{"formula": "CaTiO₃ (perovskite, 8 f.u. cell, 4 Hf in place of Ti)", "case": "one quasi-random cell, stress-free, space group P1", "xc": "r2SCAN+rVV10", "remark": "not checked against measurements", "average Ca bond length [Å]": 2.447, "minimum Ca bond distance d_min [Å]": 2.295, "Ca effective coordination number": 6.9, "maximum Ca displacement from the ideal position [Å]": 0.35, "average Ti bond length [Å]": 1.955, "minimum Ti bond distance d_min [Å]": 1.849}
{"formula": "perovskite CaTiO3 with 4 La for Ca and 4 Ga for Ti in 8 formula units", "case": "one quasi-random cell, stress-free, space group P1", "xc": "r2SCAN+rVV10", "remark": "not checked against measurements", "average Ca bond length [Å]": 2.517, "minimum Ca bond distance d_min [Å]": 2.339, "Ca effective coordination number": 7.8, "maximum Ca displacement from the ideal position [Å]": 0.27, "average La bond length [Å]": 2.563, "minimum La bond distance d_min [Å]": 2.345}
{"formula": "perovskite CaTiO3 with 1 Sc for Ti and 1 Nb for Ti in 8 formula units", "case": "lowest arrangement found, stress-free, space group P1", "xc": "r2SCAN+rVV10", "remark": "not checked against measurements", "average Ca bond length [Å]": 2.456, "minimum Ca bond distance d_min [Å]": 2.267, "Ca effective coordination number": 7.4, "maximum Ca displacement from the ideal position [Å]": 0.33, "average Ti bond length [Å]": 1.956, "minimum Ti bond distance d_min [Å]": 1.874}
{"formula": "CaTiO₃ (perovskite)", "case": "(001) film at +3% biaxial strain, space group Pmn21", "xc": "r2SCAN+rVV10", "remark": "not checked against measurements", "average Ca bond length [Å]": 2.492, "minimum Ca bond distance d_min [Å]": 2.302, "Ca effective coordination number": 7.6, "maximum Ca displacement from the ideal position [Å]": 0.29, "average Ti bond length [Å]": 1.938, "minimum Ti bond distance d_min [Å]": 1.869}
{"formula": "Ruddlesden-Popper phase Ca₃Zr₂O₇", "case": "stress-free, space group Cmc21", "xc": "r2SCAN+rVV10", "remark": "not checked against measurements", "average Ca bond length [Å]": 2.384, "minimum Ca bond distance d_min [Å]": 2.250, "Ca effective coordination number": 5.6, "maximum Ca displacement from the ideal position [Å]": 0.43, "average Zr bond length [Å]": 2.100, "minimum Zr bond distance d_min [Å]": 2.070}
{"formula": "SrZrO₃ (perovskite, 8 f.u. cell, 2 Ca in place of Sr)", "case": "one quasi-random cell, stress-free, space group P21/m", "xc": "r2SCAN+rVV10", "remark": "not checked against measurements", "average Ca bond length [Å]": 2.509, "minimum Ca bond distance d_min [Å]": 2.387, "Ca effective coordination number": 6.5, "maximum Ca displacement from the ideal position [Å]": 0.26, "average Sr bond length [Å]": 2.635, "minimum Sr bond distance d_min [Å]": 2.470}
{"formula": "perovskite CaHfO3", "case": "(001) film at -1% biaxial strain, space group P21/m", "xc": "r2SCAN+rVV10", "remark": "not checked against measurements", "average Ca bond length [Å]": 2.427, "minimum Ca bond distance d_min [Å]": 2.299, "Ca effective coordination number": 6.4, "maximum Ca displacement from the ideal position [Å]": 0.31, "average Hf bond length [Å]": 2.072, "minimum Hf bond distance d_min [Å]": 2.061}
{"formula": "perovskite-phase CaTiO₃ with Y occupying 3 of the Ca sites and Al occupying 3 of the Ti sites in 8 formula units", "case": "one quasi-random cell, stress-free, space group P1", "xc": "r2SCAN+rVV10", "remark": "not checked against measurements", "average Ca bond length [Å]": 2.455, "minimum Ca bond distance d_min [Å]": 2.297, "Ca effective coordination number": 7.7, "maximum Ca displacement from the ideal position [Å]": 0.30, "average Y bond length [Å]": 2.381, "minimum Y bond distance d_min [Å]": 2.273}
{"formula": "Ruddlesden-Popper Sr2TiO4 with 4 Ca for Sr in 4 formula units", "case": "lowest arrangement found, stress-free, space group P-421m", "xc": "r2SCAN+rVV10", "remark": "not checked against measurements", "average Ca bond length [Å]": 2.461, "minimum Ca bond distance d_min [Å]": 2.236, "Ca effective coordination number": 6.9, "maximum Ca displacement from the ideal position [Å]": 0.16, "average Sr bond length [Å]": 2.648, "minimum Sr bond distance d_min [Å]": 2.468}
{"formula": "Ruddlesden-Popper phase Ca₃Hf₂O₇", "case": "(001) film at -2% biaxial strain, space group Cmc21", "xc": "r2SCAN+rVV10", "remark": "not checked against measurements", "average Ca bond length [Å]": 2.361, "minimum Ca bond distance d_min [Å]": 2.255, "Ca effective coordination number": 5.4, "maximum Ca displacement from the ideal position [Å]": 0.36, "average Hf bond length [Å]": 2.064, "minimum Hf bond distance d_min [Å]": 2.041}
{"formula": "Ruddlesden-Popper phase Ca₂ZrO₄", "case": "(001) film at +2% biaxial strain, space group Pbca", "xc": "r2SCAN+rVV10", "remark": "not checked against measurements", "average Ca bond length [Å]": 2.368, "minimum Ca bond distance d_min [Å]": 2.237, "Ca effective coordination number": 5.2, "maximum Ca displacement from the ideal position [Å]": 0.35, "average Zr bond length [Å]": 2.119, "minimum Zr bond distance d_min [Å]": 2.073}